We ran optB88-vdW//rev-vdW-DF2 on the reaction HCOOH* → HCO* + OH* on Rh(111) precovered with 1.9 (Cp) per nm² (1.57 nm² cell) (remark: the same calculation in rev-vdW-DF2 missed its lab check on clean surfaces' barriers; an adsorbed state may be short-lived) and found that its forward barrier E$_{a}$,fwd, referenced to the adsorbed reactant is 0.30 eV.

We ran HSE06-D3(BJ)//r2SCAN+rVV10 on the reaction O-GaEt2* + H → O-GaEt(CH2CH2)* + H2 (hydrogen abstraction by a radical; following O-H* + GaEt3 → O-GaEt2* + C2H6; the grafted Ga is bonded to one O and one OH of the surface) on α-cristobalite SiO$_{2}$(101) with a single-silanol density of 4.9 nm⁻² (slab area 1.63 nm² per cell) and found that its theoretical energy gap of the unreacted thin slab including surface states is 5.45 eV, its highest occupied level of the slab relative to the vacuum level before the reaction is -6.72 eV, its lowest unoccupied orbital energy of the unreacted slab on the vacuum scale is -1.28 eV, its theoretical electronic gap of the thin slab model with its surface states in the TS structure is 2.99 eV, its theoretical HOMO–LUMO gap of the thin slab after reaction (including surface states, any gaseous by-product removed) is 3.20 eV and its top of the slab's occupied states referenced to vacuum after the step once any gaseous product has left is -4.68 eV.

When non-polar orthorhombic (Pbcn) Hf0.5Zr0.5O2 with Ba on 6.25% of the cation sites and Ta on 12.5% of the cation sites (stress-free, one quasi-random Hf13Zr13Ta4Ba2O64 cell) is calculated with HSE06 on r2SCAN+rVV10 geometries (remark: not checked against measurements), the theoretical electronic band gap (counting any defect levels) is 5.26 eV.

We ran HSE06 on F at the N position complexed with In at the Ga position in gallium nitride (charge +1, spin 1/2, about Cs symmetry, nucleus: N with 3 Ga at 1.92 Å and 1 In at 2.12 Å, 2.12 Å from the atom with the most spin) (remark: this charge is never the stable one) and found that its PAW-sphere p spin population of the atom is 0.053 electrons.

When the reaction Si(SiH$_{3}$)(OH)$_{2}$-SiH$_{3}$ + HF (Si-Si cleavage, aqueous, Si cluster model) (1 additional explicit water molecule(s), etchant 1 mol/L, associative pathway) is calculated with DLPNO-CCSD(T)/CBS//B3LYP-D4 plus ωB97M-V/SMD solvation (remark: this method missed its lab check; the change with temperature is unreliable), the log10 of the per-bond transition state theory rate in s⁻¹ at 80 °C in 1 M etchant is -3.3.

We ran rev-vdW-DF2 on RhCl₃(ads) on (Al,Rh)-terminated RhAl(110) with C₂H₅(ads) already present at 4.9 nm⁻² (1.01 nm² cell) and found that its total net Bader charge summed over the adsorbate atoms is -1.55 e, its work-function difference between the surface with and without the adsorbate is 0.92 eV and its highest harmonic wavenumber of the adsorbate is 348 cm⁻¹.

We ran PBEsol on diffusion of the interstitial N along the coincidence interface of Al3Sc(111) with Ti(0001) (CSL-type match of 1:4 surface cells, in-plane rotation 0°, Ti strain -1.6% and -1.6%) (remark: the same calculation in r2SCAN missed its lab check; an idealized interface; the defect probably lies lower away from the interface) and found that its point-defect segregation energy from bulk Al$_{3}$Sc (negative if exothermic) is -1.66 eV.

When an In atom (bonded to 6 O and 1 H; to 6 O without the defect; 2.25 Å from the defect) at an O vacancy with one H 2.3 Å away (charge +1; as H on metal; the missing O was bonded to 1 In, 1 Ga and 2 Zn; the metals nearest to the vacant site are Ga at 2.0 Å, Zn at 2.2 Å, Zn at 2.4 Å, In at 3.0 Å and Ga at 3.1 Å) in amorphous InGaZnO4 is calculated with LAK on r2SCAN geometries (remark: such values missed their lab check, which had only other elements; a learned potential made the glass), the C_Q(¹¹⁵In) is 146 MHz.

When an O atom (bonded to 3 In and 1 Zn at 2.14 to 2.17 Å) in amorphous In-Zn-O with In:Zn = 2:1 (defect-free, melt-quenched sample 3) is calculated with HSE06 on r2SCAN geometries (remark: such values missed their lab check; a learned potential made the glass), the ¹⁷O quadrupole coupling constant (C_Q) is 3.06 MHz.

When the reaction Si-H + HBr → Si-Br + H2 of one molecule with one Si-H bond in amorphous SiCN:H with a hydrogen content of 21 at.% (simulation cell Si$_{46}$N$_{32}$C$_{26}$H$_{28}$) (attack at Si with 1 H, 1 N and 2 C nearest neighbors, breaking a typical 1.49 Å bond to H, itself attached to 1 Si) is calculated with r2SCAN+rVV10 (remark: this method missed its lab check on reaction energies; the glass is a bond-switching model; this glass's gap and easiest reactions may be those of defects), the G(products) − G(reactants) at 25 °C with the by-product in the gas phase and each gas at 1 bar is -0.60 eV, the G(products) − G(reactants) at 400 °C with the by-product in the gas phase and each gas at 1 bar is -0.49 eV and the G(products) − G(reactants) at 900 °C with the by-product in the gas phase and each gas at 1 bar is -0.37 eV.

When an ordered monolayer of the amine C6H7N (R-NH2 → RNH2*, R = phenyl) on bare Ru(0001) substrate is calculated with rev-vdW-DF2 (remark: not checked against measurements; a small difference, which magnifies errors; at one density or more, not every molecule is bonded to the surface), the incremental reaction energy per added molecule (3.97 → 4.54 nm⁻², negative if exothermic) is -0.3 eV.

When adsorption structure of CF on bare, non-hydroxylated m-ZrO$_{2}$($\bar{1}$11) (coverage 0.75 per nm², reacted: split into C (on O and Zr) and F (on Zr), 1 C-F bond opened) is calculated with RPBE-D3//r2SCAN+rVV10 (remark: not checked against measurements; other products may be lower), the ΔE$_{ads}$, reactive, from the gas phase (exothermic < 0) is -3.55 eV.

We ran r2SCAN with half a core hole on an O atom (neighbours Ga at 1.93 Å (which has 5 O), In at 2.11 Å (6 O), In at 2.27 Å (6 O)) in a-In–Ga–Zn–O with cation ratio In:Ga:Zn = 1:4:1 (pristine, quenched model 2, 1 eV broadening, energies calibrated against the measured ZnO peak) (remark: not checked against measurements; a learned potential made the glass) and found that its O K-edge XANES peak height (absolute cross section, peak 1 of 4) is 0.96 Mb, its σ$_{peak}$ (O K-edge, 2nd of 4 peaks) is 0.89 Mb, its absolute height of the 3rd of 4 oxygen K-edge absorption peaks is 0.57 Mb and its O K-edge XAS peak cross-section (peak 4 of 4) is 0.53 Mb.

We ran ωB97X-D3(BJ) on the gas-phase protolysis ZrCl3F + HF → ZrCl2F2 + HCl and found that its ΔS‡ (298 K, 1 bar, singlet path, vs. separated reactants) is -138.4 J/(mol K) and its zero-point energy of the singlet transition state relative to the separated reactants is -3.7 kJ mol⁻¹.

When the reaction MoO2(acac)2* → MoO2(CH3C(O)CC(CH3)O)(acac)* + H* on Mo(110) precovered with 9.1 CO per nm² (1.75 nm² cell, acac: acetylacetonate) is calculated with r2SCAN+rVV10//rev-vdW-DF2 (remark: the same calculation in rev-vdW-DF2 missed its lab check on clean surfaces' barriers), the forward barrier E$_{a}$,fwd, referenced to the adsorbed reactant is 0.84 eV, the energy of the activated complex relative to the reactant in the gas phase is -3.55 eV and the change in transition-state energy from the clean surface, with both energies relative to the gas is 2.44 eV.

We ran r2SCAN+rVV10 on TiO$_{2}$:Lu,Ta (α-PbO$_{2}$ type, 1 Lu_Ti + 1 Ta_Ti per 16 f.u.) (most stable of the configurations tested, unstressed, P1 space group) (remark: not checked against measurements; the α-PbO2-type cell's phonons weren't tested) and found that its length of the shortest cell axis is 4.583 Å, its intermediate lattice parameter is 4.927 Å, its length of the longest cell axis is 5.526 Å, its formula-unit volume is 31.19 Å3 and its maximum ionic displacement relative to the ideal sites is 0.27 Å.

When a Zn atom (bonded to 5 O; 3.70 Å from the defect) at interstitial H (charge -1; as a hydroxyl; nearest metals Zn at 2.5 Å, Zn at 2.5 Å, Zn at 2.6 Å, Zn at 2.6 Å and Zn at 2.9 Å) in amorphous Ga-Zn-O with Ga:Zn = 1:5 is calculated with r²SCAN (remark: not checked against measurements; a learned potential made the glass; it may ionize in a larger cell; metals trap two of the electrons, and in HSE06 such forms are almost never as stable as charge +1; includes a lasting rearrangement of the glass; without the cell's charged background, about 0.2 eV higher per unit of positive charge; with the core hole its sign may differ), the Zn 1s BE shift (initial state only) vs. mean Zn BE of the defect-free film is 0.06 eV and the initial-state zinc 1s core-electron binding energy minus that of the same atom without the defect is 0.06 eV.

When Al-site Ca at an a-type TED in aluminum nitride (P6$_{3}$mc) (Burgers vector 1/3⟨11-20⟩, line along [0001], glide plane (1-100), core structure: 4 ring, one defect per 10.0 Å of line) is calculated with r²SCAN (remark: this method missed its lab check in Si; the clean core has a lower form, which was corrected for), the binding energy to the dislocation in charge state -1 (positive = attractive) is 3.66 eV and the binding energy to the dislocation in charge state 0 (positive = attractive) is 3.80 eV.

When the recoil ejection of O from the surface of Ir(111), with a quarter layer of O in fcc hollows (2×2) (1.02 nm² slab at 0 K, outermost O launched along the outward normal, 3 bonds to substrate Ir) is calculated with r2SCAN+rVV10 on r2SCAN geometries (remark: the same calculation in r2SCAN missed its lab check on differences between elements' cohesive energies), the unrelaxed removal energy of neutral O (all atoms fixed) is 4.91 eV.

We ran HSE06 on r2SCAN+rVV10 geometries on wurtzite AlN alloyed with Ga and Lu at 12.5% and 12.5% of the cation sites, respectively (cell and ions relaxed to zero stress, single Al$_{36}$Ga$_{6}$Lu$_{6}$N$_{48}$ SQS cell) (remark: this method missed its lab check) and found that its theoretical electronic band gap (counting any defect levels) is 4.69 eV.

We ran rev-vdW-DF2 on the band of the bend of NH bonded to two Si (the lower in wavenumber of 2 such; one mode per cell) at the reacting site before the step N-H* + Hf(NEtMe)4 → N-Hf(NEtMe)3* + HNEtMe on β-Si3N4(0001) with 6.0 NH2 and 6.0 NH per nm² (1.5 nm² cell) (remark: not checked against measurements) and found that its out-of-plane IR intensity per cell is 0.2 km/mol.

When Mg at the Hf position complexed with Nb at the Hf position in monoclinic hafnia (P2$_{1}$/c) (charge -2, spin 1/2, about C1 symmetry, nucleus: Nb with 7 O at 1.92 to 2.31 Å, part of the defect and with the most spin) is calculated with PBEsol on HSE06 geometries (remark: transition-metal guests' couplings missed their lab check; the orbital term is left out, and may be large), the anisotropic hyperfine constant b of ⁹³Nb (A∥ = a + 2b) is 99.3 MHz.

When F at the O position complexed with Li at the Ga position in β-gallium(III) oxide (C2/m) (charge +2, spin 3/2, on the Ga site with 4 O at a mean 1.84 Å and the O site with 4 Ga at a mean 2.01 Å, about Cs symmetry, nucleus: Ga with 6 O at 1.93 to 2.06 Å, 4.4 Å from the atom with the most spin, mean of 2 alike) is calculated with PBEsol on HSE06 geometries (remark: the ground state is unsure), the atomic spin population (Voronoi partitioning) is -0.005 electrons.

When an O atom (bonded to 1 Ga and 2 Zn; to 1 Ga and 3 Zn without the defect; 2.66 Å from the defect) at an O vacancy (charge +2; the missing O was bonded to 4 Zn; nearest metals Zn at 2.4 Å, Zn at 2.5 Å, Zn at 2.7 Å, Zn at 2.8 Å and Zn at 3.2 Å) in amorphous Ga-Zn oxide (Ga:Zn = 1:2) is calculated with r²SCAN (remark: such values missed their lab check; a learned potential made the glass), the ¹⁷O quadrupole coupling constant (C_Q) is 5.54 MHz and the quadrupole asymmetry parameter η is 0.75.

We ran HSE06 on a Pd interstitial defect in zinc telluride (atoms exchanged with reservoirs of the pure elements) (remark: a lower state may be missing; a hybrid suits this metal reservoir poorly; not checked against measurements) and found that its formation energy with the Fermi level at midgap is 0.50 eV, its stable charge state q at midgap E$_{F}$ is 0.00 e, its E$_{f}$(q = +1, E$_{F}$ = E$_{VBM}$) is 0.36 eV and its E$_{f}$(q = 0, E$_{F}$ = E$_{VBM}$) is 0.50 eV.

When the removal of one surface atom as SiI3(g) on initially bare Si(100), with buckled dimers (p(2×2)), after adsorbing 8.5 I per nm² (1.18 nm² cell) is calculated with HSE06//r2SCAN+rVV10 (remark: not checked against measurements; a rebuilt layer, which a real surface needn't reach; an upper bound), the removal energy at the easiest site found, with any ligands taken from the surface is 0.65 eV.

When a lone copper adatom at a B step on Cu(111) whose edge has ruthenium in every second site is calculated with transition-state theory on r2SCAN+rVV10 with PBEsol's prefactor (remark: this method missed its lab check on barriers; the added element's arrangement is assumed; only a scale, as the barrier is under 3 kT), the terrace diffusion hop rate per path at 25 °C is 1.7e+11 s⁻¹, the terrace diffusion hop rate per path at 100 °C is 2.8e+11 s⁻¹, the terrace diffusion hop rate per path at 250 °C is 4.8e+11 s⁻¹ and the terrace diffusion hop rate per path at 400 °C is 6.5e+11 s⁻¹.

We ran CCSD(T)//ωB97X-D3(BJ) on the gas-phase dissociative ionization e⁻ + MgPhCl → MgCl⁺ + Ph + 2 e⁻ (remark: not checked against measurements) and found that its thermochemical threshold E$_{th}$(0 K) is 10.87 eV.

We ran RPBE on rescaled r2SCAN geometries on a free-standing 0.86 nm thick (010) film of PdSi (Pnma) (5 atomic layers) (remark: this method missed its lab check on elements' work functions) and found that its work function is 4.54 eV.

We ran r²SCAN on manganese substituted for molybdenum at the (114)[1$\bar{1}$0] symmetrical tilt grain boundary in C11b-structured MoSi$_{2}$ (Γ = 1/0.81 atoms/nm²) (remark: not checked against measurements) and found that its solute segregation energy to the energetically preferred site from a substitutional site in bulk MoSi$_{2}$ (negative if bound) is -0.84 eV.

We ran rev-vdW-DF2 on Al(CH3)3 adsorbed on Al/Sc-terminated Al3Sc(111) precovered with 4.3 N(CH3)2 per nm² (1.16 nm² cell) (remark: the surface itself rearranges) and found that its minimum adsorbate–surface C–Sc distance is 2.70 Å, its minimum adsorbate–surface H–Sc distance is 2.29 Å and its longest aluminum-carbon bond length in the adsorbate is 2.01 Å.

When dissolved Cd in HfN (Fm-3m) (rich limits set by the pure elements or spontaneous vacancies, ignoring other compounds) is calculated with optB86b-vdW on r2SCAN geometries (remark: the same calculation in r2SCAN missed its lab check), the equilibrium activation energy for diffusion by the Hf vacancy mechanism, relative to its most stable site (Hf-rich limit) is 5.91 eV, the equilibrium E$_{a}$ for N-vacancy-assisted diffusion from the ground-state site, Hf-rich is 5.51 eV, the equilibrium E$_{a}$ for Hf-vacancy-assisted diffusion from the ground-state site, N-rich is 4.25 eV and the equilibrium activation energy for diffusion by the N vacancy mechanism, relative to its most stable site (N-rich limit) is 10.49 eV.